Calculated properties

Compound & Space group & Case & Theory & Result \\
\hline
La$_2$Sc$_2$In$_2$O & I4/mmm & neutral oxygen vacancy (V$_\text{O}$), 35-atom supercell & LDA & density of states within about 0.4 eV of the Fermi level 0.786 states/eV per atom \\
ZrPt$_6$Zn$_5$ & C2/m & neutral zinc vacancy (V$_\text{Zn}$) (site 2 of 3), 36-atom supercell & BEEF-vdW & density of states within about 0.4 eV of the Fermi level 0.269 states/eV per atom \\
BaRuV2O8 & P-3m1 & Sn substituting for V, 1 in 6 & PBEsol & density of states within about 0.4 eV of the Fermi level 0.265 states/eV per atom; spin polarisation near the Fermi level -69.20 %; net spin moment of the cell 7 μB; largest spin moment on one atom 1.239 μB \\
W$_2$RuCuAl$_4$ & Pmm2 & - & HISS & density of states within about 0.4 eV of the Fermi level 0.321 states/eV per atom \\
URhAl & P-62m & substitutional nickel impurity at the rhodium site (Ni$_\text{Rh}$) (next to 6 Al and 3 U), site fraction 1/9 & HISS & density of states within about 0.4 eV of the Fermi level 0.422 states/eV per atom; spin polarisation near the Fermi level 0.51 %; net spin moment of the cell 20.26 μB; largest spin moment on one atom 1.984 μB \\
NpSi$_2$ & C2/c & substitutional scandium impurity at the neptunium site (Sc$_\text{Np}$), site fraction 1/8 & LDA & density of states within about 0.4 eV of the Fermi level 1.726 states/eV per atom; spin polarisation near the Fermi level 9.34 %; net spin moment of the cell 3.644 μB; largest spin moment on one atom 3.252 μB \\
Pt$_5$Zn$_3$ & Cmmm & - & PBEsol & density of states within about 0.4 eV of the Fermi level 0.510 states/eV per atom \\
Sc$_8$CN$_3$S$_3$ & R-3m & - & PBEsol & density of states within about 0.4 eV of the Fermi level 0.365 states/eV per atom \\